Calculated properties

Within DD-r2SCAN, the Si–N complex (Si_Ge–N_Ge) in Ge (lowest formation energy configuration for each q) is found to have an acceptor ionization energy (-/0) of 0.24 eV, a ∂(ε(0/-1) − E_VBM)/∂P of -9 meV/GPa and a pressure derivative of the (0/-1) level depth below the conduction-band minimum of 57 meV/GPa.

the reaction Sc(Me-amd)Cp2* → ScCp2* + Me-amd* on Al/Sc-terminated Al3Sc(111) precovered with 10.3 Sc per nm² (2.03 nm² cell, Me-amd: N,N'-dimethylacetamidinate) was studied in harmonic transition-state theory on RPBE//rev-vdW-DF2 (remark: the program warned about an electronic state; an adsorbate's ring lies on the surface, and has nearly left its metal; an adsorbed state may be short-lived; it may split as it lands; the barrier may be far too high, as the path may not begin at the reactant's lowest pose; may be too fast, as any rise to the separated fragments isn't counted), where its log10 of the forward rate constant in s⁻¹ at 200 °C equals -1.0, its log10 of the forward rate constant in s⁻¹ at 300 °C equals 1.5 and its log10 of the forward rate constant in s⁻¹ at 400 °C equals 3.3.

Cu diffusion along the (20-21)[1-210] symmetric tilt grain boundary in hcp Ru was studied in RPBE (remark: the same calculation in r2SCAN missed its lab check), where its relative energy of substitutional Cu, referenced to the most stable Cu state there equals 0.00 eV and its relative energy of the substitutional Cu–vacancy pair on Ru sites, referenced to the most stable Cu state there equals 1.69 eV.

Within DFT (PBEsol), erbium-doped Hf0.5Zr0.5O2 in the polar Pca2_1 phase, Er on 6.25% of cation sites with compensating V_O on 1.56% of O sites ((111) film, 0% biaxial strain, one Hf15Zr15Er2O63 SQS, lowest-barrier unconstrained switching path found, 32 f.u.) (remark: not checked against measurements) is found to have an activation barrier for ferroelectric switching of 40.1 meV per formula unit.

the reaction Rh(cod)(Cp)* → Rh(Cp)* + cod* on Rh(211) precovered with 7.3 CO per nm² (1.78 nm² cell, cod: 1,5-cyclooctadiene) was studied in harmonic transition-state theory on RPBE//rev-vdW-DF2 (remark: the barrier may be far too high, as the path may not begin at the reactant's lowest pose; DFT didn't follow the whole path; may be too fast, as any rise to the separated fragments isn't counted), where its log10 of the reactive uptake coefficient at 300 °C, excluding site blocking by the layer equals -38.1.

Within hybrid DFT (HSE06), a substitutional Re impurity at the Cd site in zinc-blende CdS (#216) is found to have a free-to-bound emission linewidth at 300 K (electron capture in charge state +2) of 0.32 eV.

The reaction Sn* + 2 GaCl3(g) → [2 Ga in Sn's place, with 2 Cl adsorbed]* + SnCl4(g) at a top Sn atom (originally bonded to 5 O) on bare rutile-phase SnO2(110) slab (1.29 nm^2 surface supercell) was studied in r2SCAN+rVV10 (remark: not checked against measurements; sensitive to the slab's thickness; the new atom lies far from the old one's site), where its reaction energy of the conversion equals -2.72 eV.

Within r2SCAN+rVV10, the etch step (*NH)2(*O)Si(OH) + HCl(g) → (*NH)2(*O)SiCl + H2O(g) (HCl replacing OH) on a-Si2N2O slab carrying 1.7 NH2, 3.4 OH and 3.4 NH per nm² of surface (1.18 nm² slab cell, reaction at the Si with starting bonds of 1.62 and 1.66 Å to O and 1.70 and 1.73 Å to N, of which the 1.62 Å one is cleaved) (remark: not checked against measurements; its edge-sharing tetrahedra may be unusually reactive; one patch of a glass that a learned potential made; one site of one small amorphous model; the surface is metastable, as it has a lower form) is found to have a reaction energy from separated reactants to separated products of 0.24 eV, a reaction energy before product desorption (relative to isolated reactants) of -0.21 eV and a desorption energy of the gas-phase product of 0.45 eV.

Within transition-state theory with Eckart tunneling on PW6B95-D3(BJ)//ωB97X-D3(BJ), the gas-phase formation of SiH2ClOCH2CH3 and HCl from SiH2Cl2 and CH3CH2OH by protonolysis (remark: the same calculation in ωB97M-V missed its lab check on rates; part of the path wasn't followed, so the barrier may be higher) is found to have a log10 of the high-pressure-limit rate constant (cm³ molecule⁻¹ s⁻¹) at 100 °C of -19.7, a log10 of the high-pressure-limit rate constant (cm³ molecule⁻¹ s⁻¹) at 200 °C of -18.7, a log10 of the high-pressure-limit rate constant (cm³ molecule⁻¹ s⁻¹) at 300 °C of -18.0 and a log10 of the high-pressure-limit rate constant (cm³ molecule⁻¹ s⁻¹) at 400 °C of -17.5.

Within DFT (r2SCAN), a (100)-oriented surface of BeTe (#216) (asymmetric Be/Te-terminated (1×1) slab, 19.8 Å thick, cut across a 1.42 Å interlayer gap and relaxed) (remark: the clean faces are a reconstruction, which may need heat to form; may depend on the slab's thickness) is found to have a work function φ (on the side cut with Be outermost) of 3.54 eV and a work function φ (on the side cut with Te outermost) of 6.28 eV.

[In(H2PO4)3(H2O)3] dissolved in water (octahedral, singlet, ligand bound by 3 phosphoryl O, protonated at phosphoryl O ×6; ligand, in any protonation state: phosphate) was studied in B3LYP-D4/C-PCM with no outer waters, where its shortest In–phosphoryl O bond distance equals 2.127 angstrom, its maximum In–O_phosphoryl distance equals 2.150 angstrom, its length of the shortest In–OH₂ bond equals 2.223 angstrom and its max. indium–water bond length r(In–O_w) equals 2.260 angstrom.

Within HSE06-D3(BJ)//r2SCAN+rVV10, the reaction C2H5* + H* → C2H6(g) (recombinative desorption) at two neighbouring top atoms (In-C2H5 and In-H) on H/InN(0001), with the reaction site excluded from the H coverage (three out of four top-layer atoms carry H, 1.30 nm² simulation cell) (remark: not checked against measurements; its electronic state is in doubt) is found to have a ΔE to the non-interacting products (reaction energy) of 0.72 eV, a surface reaction energy excluding product desorption of 0.22 eV and an E_des of the gaseous product of 0.50 eV.

Within DFT (r2SCAN), an O atom (bonded to 2 Ga and 1 Zn; 3.62 Å from the defect) at an O vacancy (charge 0; the missing O was bonded to 3 In; nearest metals In at 1.8 Å, In at 2.0 Å, In at 2.5 Å, Zn at 3.4 Å and Ga at 3.5 Å) in amorphous indium gallium zinc oxide with an atomic ratio of In:Ga:Zn = 2:3:1 (remark: not checked against measurements; a learned potential made the glass; with the core hole its sign may differ) is found to have an initial-state O 1s binding energy relative to the average for oxygen in the defect-free film of 0.10 eV and an O 1s binding energy shift without final-state effects, relative to the same atom in the absence of the defect of 0.09 eV.

Pca2₁ HfO2 with 12.5% La on cation sites and compensating vacancies on 3.12% of O sites, dopants filling adjacent cation planes perpendicular to the b axis in turn (unstrained Hf28La4O62 supercell) was studied in r2SCAN+rVV10 (remark: not checked against measurements), where its a equals 5.272 angstrom, its lattice constant b equals 5.109 angstrom and its cell length c equals 5.123 angstrom.

Within PBEsol on r2SCAN geometries, the recoil ejection of Ga from the surface of bare GaAs(110) surface (recoil of an Ga lying 0.66 Å below the topmost atom (3 Ga-As bonds to the surface) at 25° to the outward normal, random open azimuth, 1.35 nm² supercell at 0 K) (remark: not checked against measurements) is found to have a vertical dissociation energy for removing a neutral gallium atom at fixed geometry of 5.97 eV.

Within r2SCAN+rVV10//rev-vdW-DF2, the reaction SiCl2F2* → SiClF2* + Cl* on Si-terminated ZrSi2(021) (axes c < a < b) (remark: not checked against measurements) is found to have an energy of reaction with all species adsorbed separately of -1.61 eV.

Within r2SCAN with HSE06 band edges, Y on Si's site in alpha-Si3N4 (P31c) (on the 6c site with 4 N neighbours at a mean 1.74 Å) (remark: the carriers may be the host's own; a charge may not be stable; this method missed its lab check) is found to have a lowest thermodynamically stable charge state of -3 e.

Within hybrid DFT (HSE06), Be on Ga's site next to Mg on Ga's site in beta-Ga2O3 (C2/m) (charge -1, spin 1/2, on the Ga site with 4 O at a mean 1.84 Å and the Ga site with 6 O at a mean 2.00 Å, about C1 symmetry) is found to have a total spin population on the Be atoms of -0.01 electrons, a total spin population on the Ga atoms of -0.01 electrons, a total spin population on the Mg atoms of 0.00 electrons and a total spin population on the O atoms of 1.03 electrons.

Within DFT (r2SCAN), an O atom (bonded to 2 In, 1 Ga and 1 Zn; 2.68 Å from the defect) at an O vacancy (charge 0; the missing O was bonded to 1 In and 2 Ga; nearest metals In at 1.2 Å, Ga at 1.6 Å, Ga at 3.2 Å, Ga at 3.3 Å and Ga at 3.4 Å) in amorphous indium gallium zinc oxide with an atomic ratio of In:Ga:Zn = 1:4:1 (remark: such values missed their lab check; a learned potential made the glass; includes a lasting rearrangement of the glass) is found to have a nuclear quadrupole coupling constant C_Q of ¹⁷O of -2.82 MHz and a quadrupolar asymmetry parameter η_Q of 0.72.

Within hybrid DFT (HSE06), O_i near the SiO2/GaN interfaces (polar faces of GaN) (0.2 Å into the GaN from interface 1, the Ga face, (0001), of GaN against SiO2, bonded to 2 Ga + 1 N at charge +2, bonded to 3 Ga at charge -2) (remark: one site in one model) is found to have a net spin moment of the cell at charge -1 of 1 μB, a minimum bond length at the O atom (O–Ga bond), charge state -1 of 1.897 angstrom, a Q(O) from IAO analysis, charge state -1 of -0.48 e and a Hirshfeld spin on the main spin-bearing atom, O, q = -1 of 0.71 μB.

An N atom (bonded to 3 Si, and to Ti of the surface) of intact adsorbed trisilylamine on OH-terminated anatase TiO2(001) (4.7 terminal OH nm⁻²) (areal coverage of 0.78 per square nanometer) was studied in HSE06 ΔSCF on r2SCAN+rVV10 geometries (remark: not checked against measurements; the real surface's full reconstruction is left out), where its ΔBE(N 1s) vs. gas-phase SiH3(NSi2H6) (reference N bonded to 3 Si) equals -0.63 eV.

Within DFT (r2SCAN), an H atom (of a hydroxyl; nearest O at 0.973 and 1.85 Å; its O has Ga at 1.90 Å (which has 5 O), Zn at 2.02 Å (4 O)) at interstitial H (charge +1; as a hydroxyl; nearest metals Ga at 2.4 Å, Ga at 2.4 Å, Zn at 2.5 Å, Zn at 2.6 Å and Zn at 2.9 Å) in amorphous Ga-Zn oxide (Ga:Zn = 1:1) (remark: such values missed their lab check, which had only other elements; a learned potential made the glass) is found to have a ²H C_Q of 0.265 MHz and a quadrupolar asymmetry parameter η_Q of 0.08.

Within G0W0@ωB97X-D3(BJ)//ωB97X-D3(BJ), gaseous ZrCl3(NH2) (name: amidotrichlorozirconium) (remark: not checked against measurements) is found to have a binding energy of occupied level 7, counted from the highest, with levels of like energy grouped of 13.4 eV, a binding energy of occupied level 8, counted from the highest, with levels of like energy grouped of 14.2 eV, a binding energy of occupied level 9, counted from the highest, with levels of like energy grouped of 17.2 eV, a binding energy of occupied level 10, counted from the highest, with levels of like energy grouped of 24.5 eV, a binding energy of occupied level 11, counted from the highest, with levels of like energy grouped of 26.7 eV and a binding energy of occupied level 12, counted from the highest, with levels of like energy grouped of 38.5 eV.

Within rev-vdW-DF2, the band of the Hf-Cl stretch of Cl bonded to Hf (one mode per cell) at the reacting site before the step HfCl3* → HfCl2* + Cl* (earlier: HfCl4 dissociates at its bond to Cl) on pristine m-HfO2(-111) surface (supercell cross-section 1.3 nm²) (remark: such values missed their lab check in r2SCAN+rVV10) is found to have a harmonic normal-mode frequency of 389 cm-1.